DFT results

Q: What does DFT (r2SCAN) give for AuV<sub>8</sub>Ta<sub>3</sub> (space group P3m1, #156)?
A: The heat of formation is -0.05 eV atom⁻¹.

Q: What does DFT-PBEsol give for La<sub>2</sub>Mg<sub>3</sub>Sr (space group P4/mmm, #123)?
A: The heat of formation is -0.08 eV atom⁻¹.